First-principles data

indium gallium zinc oxide [P2/m], Hf substituting for In (Hf_In), Ga and Zn ordered in rows, charge +1, on the In site with 6 O at 2.17 to 2.23 Å, atom: O with 1 Ga at 1.88 Å, 2 Zn at 2.00 Å and 1 Hf at 2.33 Å, 2.3 Å from the defect
functional: r2SCAN
ground-state q_Bader(O): -1.32 e
Δq_Bader(O) relative to the pristine bulk: -0.02 e